Simulation summary

Crystal  Space group  Theory  Speed of sound (shear waves, polycrystal) [km/s]  Debye temperature from elastic constants [K]
rhombohedral ordered Ga$_{0.4}$Al$_{0.6}$N  R3m, no. 160  PBEsol  5.048  754.7
orthorhombic Ba1 Ga2 Se2 Te2  Cccm, no. 66  HSE06  1.696  174.8
cubic F6 K2 Mg1 Zn1  Fm$\bar{3}$m, no. 225  PET-OMAD-S (machine-learned potential)  3.327  468.6
Mg8SeSTe6  Pm  PET-OMat-S (machine-learned potential)  1.957  206.3
orthorhombic Li3 Se2 Te2 V1  Cmm2, no. 35  PBEsol  0.974  104.1
tetragonal Ag1 In2 La1 Mg3  P$\bar{4}$m2, no. 115  PET-OMAD-S (machine-learned potential)  2.305  263.0
rhombohedral Be1 Hg1 S2  R3m, no. 160  PBEsol  2.207  274.4
monoclinic Br1 Cl1 Fr3 H1  C2/m, no. 12  PBEsol  1.037  99.04
monoclinic Cu2 Ga2 Mg1 S5  Cm, no. 8  PBEsol  2.744  343.0
orthorhombic Rh1 W1  Pmma, no. 51  r2SCAN  3.067  416.6
Li4Ba3SrP4  C2/m  PET-OMAD-S (machine-learned potential)  2.808  320.0
tetragonal Fe1 Rh2 Sc3  P4/mmm, no. 123  PBEsol  2.903  387.5
monoclinic H4 La4 S2 Se1 Te1  C2/m, no. 12  PET-OMAD-S (machine-learned potential)  2.407  299.3
monoclinic La6 P2 S1 Se3  C2, no. 5  PET-OMAD-S (machine-learned potential)  2.024  226.6
monoclinic K2 Na1 Sc3 Se6  Cm, no. 8  PBEsol  2.505  284.9
rhombohedral Al3 Ga1 In1 P5  R3m, no. 160  PBEsol  3.644  435.6
tetragonal Ba1 Mn1 Si1  P4/nmm, no. 129  rVV10  1.823  200.9
monoclinic Br4 Cs2 In1 Na1  P2/m, no. 10  PBEsol  1.279  127.0
orthorhombic C3 Si1 W4  Fmm2, no. 42  PET-MAD-S 1.6 (machine-learned potential)  3.451  503.9
trigonal Al2 As2 Ga1 Sb1  P3m1, no. 156  HSE06  3.017  341.0
monoclinic Hg1 Se1 Te1 Zn1  Cc, no. 9  r2SCAN  1.700  185.3
monoclinic Bi2 Br2 Ca1 Cd1 S4  C2/m, no. 12  MACE-MPA-0 (machine-learned potential)  1.756  193.8
Cs2LaBiTe4  P2/m  PBEsol  1.562  150.5
orthorhombic Mg1 Pb4 Se5  Immm, no. 71  r2SCAN  1.924  210.5